Calculated properties

A surface C atom (bonded to 3 H, and to C of the adsorbate; 1.4 Å below the adsorbate-free surface's top heavy atom) beside reacted HCOOH (turned into C2H5O2 (with CH3 from the slab, on Si)) on (101) face of alpha-cristobalite SiO₂ with 2.4 O-bound trimethylsilyl groups and 2.4 OH groups per square nanometre (adsorbate coverage of 0.61 per nm²) was studied in r²SCAN on r²SCAN+rVV10 geometries (remark: one of several forms of this termination; other products may be lower), where its Bader charge of C (ground state) equals 0.04 e and its Bader charge of C (with the core hole, counting its charge) equals -1.10 e.

An O atom (bonded to 1 In, 1 Ga and 2 Zn; 3.08 Å from the defect) at interstitial H (charge +1; as a hydroxyl; nearest metals Ga at 2.5 Å, Zn at 2.7 Å, In at 2.9 Å, Ga at 3.0 Å and In at 3.0 Å) in low-density a-InGaZnO₄ (ρ = 5.24 g/cm³) was studied in DFT (r2SCAN) (remark: not checked against measurements; a learned potential made the glass; without the cell's charged background, about 0.2 eV higher per unit of positive charge; with the core hole its sign may differ), where its initial-state O 1s binding-energy shift (relative to its element's mean in the defect-free film) equals 0.34 eV and its initial-state O 1s binding-energy shift (relative to the same atom without the defect) equals 0.07 eV.

Within rev-vdW-DF2, atomic F adlayer on Si-terminated C54-TiSi₂(111) (slab cell with a surface area of 1.36 nm²) (remark: not checked against measurements; the surface itself rearranges; lies above a mixture of thinner and denser layers in rev-vdW-DF2) is found to have a mean formation energy per adsorbate (2.2 per nm², against F2(g)) of -3.93 eV.

An O atom (bonded to 1 In and 3 Zn; 3.01 Å from the defect) at an O vacancy holding two H (charge 0; as two H on metals; the missing O was bonded to 2 In, 1 Ga and 1 Zn; nearest metals In at 1.6 Å, Ga at 1.8 Å, Zn at 2.7 Å, In at 3.3 Å and Ga at 3.8 Å) in amorphous indium gallium zinc oxide with an atomic ratio of In:Ga:Zn = 1:3:2 was studied in DFT (r2SCAN) (remark: not checked against measurements; a learned potential made the glass; the structure isn't a minimum in HSE06; includes a lasting rearrangement of the glass; with the core hole its sign may differ), where its initial-state O 1s binding-energy shift (relative to its element's mean in the defect-free film) equals -0.23 eV and its initial-state O 1s binding-energy shift (relative to the same atom without the defect) equals 0.26 eV.

Within DFT (PBEsol), In1 P1 (F4̄3m) ((111)[11̄0] shear loading, all other σ_ij = 0) (remark: the same calculation in r2SCAN missed its lab check) is found to have an ideal shear strength (first peak of the true stress) of 4.65 GPa.

ZrO₂, tetragonal, S.G. P42/nmc (epitaxially strained to the (011) plane of the polar phase at -1% biaxial strain, in its own lowest-energy orientation) was studied in r²SCAN+rVV10 (remark: not checked against measurements), where its shortest edge of the pseudocubic cell equals 5.069 Å, its middle edge of the pseudocubic cell equals 5.069 Å and its longest edge of the pseudocubic cell equals 5.218 Å.

A B atom (in B2H5; bonded to 3 H and B, and to 3 Mo of the surface) of reacted B2H6 (split into B2H5 (on Mo) and H (on Mo)) on Mo(110) (clean surface) (adsorbate coverage of 0.89 per nm²) was studied in PBEsol ΔSCF on r²SCAN+rVV10 geometries (remark: its lab check passed, but had no case like this; other products may be lower), where its core-level B 1s binding energy (from the Fermi level, calibrated to one measured line) equals 189.36 eV.

An N atom (in C2H6N; bonded to 2 C, and to 2 Hf of the surface) of the adsorbed product of the step SiMe3(NMe2) → SiMe3* + NMe2* on bare monoclinic HfO2(-111) (coverage 0.76 per nm²) was studied in r²SCAN ΔSCF on r²SCAN+rVV10 geometries (remark: its lab check passed, but had no case like this; the product may have lower forms), where its core-level N 1s binding energy (from the vacuum level of the adsorbate-free surface, calibrated to one measured line) equals 402.87 eV.